DFT results

[DFT (r2SCAN)] Bi₃Sb₂Te₂ (C2/m): length of lattice vector a = 15.77 Å, unit cell dimension b = 4.478 Å, unit cell dimension c = 7.539 Å, mass density = 7.486 g/cm³, mean NN distance = 3.004 Å, lattice angle β of the conventional cell = 110.2 deg
[DFT (r2SCAN)] Fe₅Ga (C2/m), zinc at the gallium position, 1 in every 4 substituted: length of lattice vector a = 3.992 Å, unit cell dimension b = 11.94 Å, unit cell dimension c = 3.035 Å, average bond length at the dopant site (14 nearest neighbors) = 2.673 Å, relative variation of the volume per atom = -0.387 %
[DFT (r2SCAN)] Cd₂PSb₃Sn₂ (C2), indium at the tin position, 1 in every 8 substituted: length of lattice vector a = 14.09 Å, unit cell dimension b = 6.406 Å, unit cell dimension c = 6.348 Å, average bond length at the dopant site (4 nearest neighbors) = 2.760 Å, relative variation of the volume per atom = -0.306 %
[DFT (r2SCAN)] InGa3As4 (Pmm2), Al substituting for In, 1 in 4: length of lattice vector a = 4.060 Å, unit cell dimension b = 8.133 Å, unit cell dimension c = 5.755 Å, average bond length at the dopant site (4 nearest neighbors) = 2.464 Å, relative variation of the volume per atom = -1.383 %
[hybrid DFT (HSE06)] Rb2CdFCl3 (Immm): length of lattice vector a = 4.473 Å, unit cell dimension b = 5.257 Å, unit cell dimension c = 16.78 Å, mass density = 3.441 g/cm³, mean NN distance = 2.710 Å, shortest nearest-neighbor distance = 2.237 Å
[hybrid DFT (HSE06)] Ca4Hf4O11 (Pm), La substituting for Hf (6-fold site), 1 in 8: length of lattice vector a = 5.598 Å, unit cell dimension b = 8.203 Å, unit cell dimension c = 5.773 Å, average bond length at the dopant site (6 nearest neighbors) = 2.363 Å, relative variation of the volume per atom = 3.888 %
[DFT (PBEsol)] Mg₂O₄V (Fd-3m), iron at the vanadium position, 1 in every 4 substituted: length of lattice vector a = 8.338 Å, average bond length at the dopant site (4 nearest neighbors) = 1.895 Å, relative variation of the volume per atom = 0.366 %
[DFT (r2SCAN)] Ca2ZnO3 (Cmc21), P substituting for O (4-fold site), 1 in 24: length of lattice vector a = 11.16 Å, unit cell dimension b = 6.686 Å, unit cell dimension c = 4.813 Å, relative variation of the volume per atom = 1.928 %
[r2SCAN+D3(BJ)] S₂Sb₂Se (C2/m), arsenic at the sulfur position (3-fold site), 1 in every 12 substituted: length of lattice vector a = 14.61 Å, unit cell dimension b = 3.825 Å, unit cell dimension c = 9.321 Å, average bond length at the dopant site (3 nearest neighbors) = 2.686 Å, relative variation of the volume per atom = -2.192 %
[DFT (r2SCAN)] Al₂Ni₃Sr (P6/mmm), indium at the aluminum position, 1 in every 12 substituted: length of lattice vector a = 5.422 Å, unit cell dimension c = 3.769 Å, average bond length at the dopant site (6 nearest neighbors) = 2.550 Å, relative variation of the volume per atom = 1.531 %
[DFT (r2SCAN)] C₃Cu₂S₃ (P-1), boron at the carbon position (site 3 of 3), 1 in every 12 substituted: length of lattice vector a = 3.849 Å, unit cell dimension b = 8.335 Å, unit cell dimension c = 8.260 Å, average bond length at the dopant site (2 nearest neighbors) = 1.510 Å, relative variation of the volume per atom = 0.030 %
[DFT (r2SCAN)] CaNiSiGe2 (I4mm): length of lattice vector a = 4.227 Å, unit cell dimension c = 9.716 Å, mass density = 5.206 g/cm³, mean NN distance = 2.458 Å, shortest nearest-neighbor distance = 2.218 Å
[hybrid DFT (HSE06)] MgO₃Si post-perovskite (Cmcm), niobium at the silicon position, 1 in every 12 substituted: length of lattice vector a = 2.719 Å, unit cell dimension b = 9.134 Å, unit cell dimension c = 6.719 Å, average bond length at the dopant site (6 nearest neighbors) = 2.004 Å, relative variation of the volume per atom = 3.126 %
[DFT (r2SCAN)] Ni₂OTi₄ (Fd-3m), sulfur at the oxygen position, 1 in every 4 substituted: length of lattice vector a = 11.42 Å, average bond length at the dopant site (6 nearest neighbors) = 2.280 Å, relative variation of the volume per atom = 3.748 %
[DFT (r2SCAN)] D019 SnTi₃ (P6₃/mmc), niobium at the tin position, 1 in every 6 substituted: length of lattice vector a = 5.884 Å, unit cell dimension c = 4.761 Å, average bond length at the dopant site (12 nearest neighbors) = 2.892 Å, relative variation of the volume per atom = 0.100 %
[DFT (r2SCAN)] Al₂Pt₃ZnZr₃ (Amm2): length of lattice vector a = 3.635 Å, unit cell dimension b = 12.21 Å, unit cell dimension c = 7.152 Å, mass density = 10.23 g/cm³, mean NN distance = 2.672 Å, shortest nearest-neighbor distance = 2.544 Å
[DFT (r2SCAN)] Ca₂SrZn₉ (C2/m), mercury at the zinc position (site 3 of 3), 1 in every 27 substituted: length of lattice vector a = 9.670 Å, unit cell dimension b = 5.505 Å, unit cell dimension c = 9.183 Å, average bond length at the dopant site (7 nearest neighbors) = 2.830 Å, relative variation of the volume per atom = 1.126 %
[DFT (r2SCAN)] GaAl3As4 (I-42m): length of lattice vector a = 5.675 Å, unit cell dimension c = 11.35 Å
[DFT (r2SCAN)] chalcopyrite CdP₂Sn, magnesium at the tin position, 1 in every 8 substituted: length of lattice vector a = 5.891 Å, unit cell dimension c = 11.72 Å, average bond length at the dopant site (4 nearest neighbors) = 2.530 Å, relative variation of the volume per atom = -0.379 %
[DFT (r2SCAN)] SrAu2Ag2 (I4/mmm), Cu substituting for Ag, 1 in 10: length of lattice vector a = 4.180 Å, unit cell dimension c = 12.81 Å, average bond length at the dopant site (8 nearest neighbors) = 2.791 Å, relative variation of the volume per atom = -1.218 %
[DFT (r2SCAN)] Cu₃Pt₂Zn₃ (Pmmm): length of lattice vector a = 3.761 Å, unit cell dimension b = 3.796 Å, unit cell dimension c = 7.358 Å
[hybrid DFT (HSE06)] F₄InSc (P-1): length of lattice vector a = 5.323 Å, unit cell dimension b = 5.822 Å, unit cell dimension c = 7.336 Å
[DFT (r2SCAN)] Bi₂O₉Si₃ (P6₃/m), hydrogen at the oxygen position (next to 2 Si), 1 in every 18 substituted: length of lattice vector a = 6.842 Å, unit cell dimension c = 9.555 Å, average bond length at the dopant site (2 nearest neighbors) = 1.702 Å, relative variation of the volume per atom = 1.023 %
[DFT (r2SCAN)] Ga6N2P3As (P3m1): length of lattice vector a = 3.674 Å, unit cell dimension c = 18.01 Å
[DFT (r2SCAN)] AlMgY (P6₃/mmc): length of lattice vector a = 5.072 Å, unit cell dimension c = 6.174 Å, mass density = 3.384 g/cm³, mean NN distance = 2.981 Å, shortest nearest-neighbor distance = 2.928 Å
[DFT (r2SCAN)] Cd4ZnSSe4 (R3m): length of lattice vector a = 4.225 Å, unit cell dimension c = 52.15 Å
[r2SCAN+D3(BJ)] AgNCO (P21/m), Li substituting for Ag, 1 in 8: length of lattice vector a = 3.334 Å, relative variation of the volume per atom = -1.500 %
[DFT (r2SCAN)] F₄La₂S₂Sr (I4/mmm): length of lattice vector a = 4.062 Å, unit cell dimension c = 19.75 Å
[DFT (r2SCAN)] AlSc₆Sn (P4/mmm), cadmium at the tin position, 1 in every 4 substituted: length of lattice vector a = 4.467 Å, unit cell dimension c = 8.933 Å, average bond length at the dopant site (12 nearest neighbors) = 3.190 Å, relative variation of the volume per atom = -0.077 %
[DFT (r2SCAN)] Si₂Ta₂Zr (P4/mbm), titanium at the zirconium position, 1 in every 6 substituted: length of lattice vector a = 6.840 Å, unit cell dimension c = 3.484 Å, average bond length at the dopant site (4 nearest neighbors) = 2.664 Å, relative variation of the volume per atom = -1.128 %
[DFT (r2SCAN)] HgFeC4N4S4 (I-4), B substituting for C, 25% B: length of lattice vector a = 11.08 Å, unit cell dimension c = 4.734 Å, average distance from the impurity site to its closest neighbour = 1.287 Å, relative variation of the volume per atom = 2.687 %
[DFT (r2SCAN)] Hg₂S₆SeZn₅ (Cm), nitrogen at the sulfur position (site 1 of 6), 16.7% N substitution: length of lattice vector a = 12.86 Å, unit cell dimension b = 3.715 Å, unit cell dimension c = 11.83 Å, average bond length at the dopant site (4 nearest neighbors) = 2.045 Å, relative variation of the volume per atom = -6.952 %